Calculated properties

Task: estimate the DFT (r2SCAN) result for tetragonal intermetallic PdBe3 in I4/mmm, No. 139.
Answer: formation energy -0.30 eV/atom

Q: What does r2SCAN with independent particles and G0W0's gap give for tetragonal K4SeS in P4/mmm, No. 123 (gap: G0W0, wavelength: 589, thickness: 500)?
A: The spread of the onset of absorption between polarisations is 0.00 eV, the absorption coefficient at 589 nm is 0.00 per μm, the electronic permittivity by independent particles is 2.87 and the Abbe number is 21.5.

Task: estimate the DFT (r2SCAN) result for tetragonal Cs2AgBr4 (cesium silver bromide) in I4/mmm, No. 139.
Answer: width of the clear window above the lowest plasmon 0.00 eV, width of the hyperbolic range of photon energy 0.57 eV, chroma C* 8, lightness L* 34, redness a* -4 and yellowness b* -7

Task: estimate the DFT (r2SCAN) result for monoclinic intermetallic Th2RhAu in P21/m, No. 11.
Answer: net magnetic moment 0.00 μB/atom

Task: estimate the r2SCAN, for the best-conducting or the mean polarisation result for ZrSiSb in Pnma.
Answer: energy of the lowest plasmon for the best-conducting or the mean polarisation 17.41 eV

Q: What does DFT (r2SCAN) give for double perovskite TaDyBa2O6 in I4/m, No. 87?
A: The volume is 15.1 Å³/atom.

Task: estimate the r2SCAN+rVV10 result for NaTa4O6 in P4/mmm.
Answer: volume 12.5 Å³/atom

Task: estimate the r2SCAN+rVV10 result for cubic Na3SbTe4 in I-43m, No. 217.
Answer: density 4.58 g/cm³, energy above competing phases 58 meV/atom and cohesive energy 2.66 eV/atom

Task: estimate the r2SCAN, static, by perturbation theory result for monoclinic MoRbO3Cl in Cm, No. 8.
Answer: powder-averaged static d 9.66 pm/V and largest static d for like polarisations 14.29 pm/V

Task: estimate the r2SCAN+D4 result for monoclinic TiTeO4 in C2/c, No. 15.
Answer: density 5.53 g/cm³

Q: What does r2SCAN with independent particles and r2SCAN's gap, at long wavelengths give for tetragonal ThC2N4 in I4/mmm, No. 139 (gap: own, wavelength: 589, thickness: 500)?
A: The long-wave refractive index by independent particles is 2.26 and the long-wave birefringence by independent particles is 0.903.

Q: What does PBEsol, quasi-harmonic to first order give for orthorhombic intermetallic Yb2Ag7 in Cmcm, No. 63?
A: The mean linear thermal expansion from 300 to 1000 K by PBEsol is 17.5 10⁻⁶/K, the mean linear thermal expansion at 300 K by PBEsol is 17.2 10⁻⁶/K, the mean Grüneisen parameter at 300 K by PBEsol is 2.03 and the thermal pressure coefficient at 300 K by PBEsol is 4.32 MPa/K.

Task: estimate the DFT (r2SCAN) result for ScP5 in P21/m.
Answer: computed least direct gap 0.86 eV

Task: estimate the phonons alone in r2SCAN, at 300 K result for MgIn3 in Pm-3m.
Answer: mean free path of electrons at 300 K in r2SCAN 11.7 nm

Task: estimate the r2SCAN+rVV10 result for tetragonal SiC2N4 in P-4n2, No. 118.
Answer: density 1.38 g/cm³ and cohesive energy 5.85 eV/atom

Task: estimate the DFT (PBEsol) result for monoclinic NaTiO5As in Cc, No. 9.
Answer: formation energy -2.17 eV/atom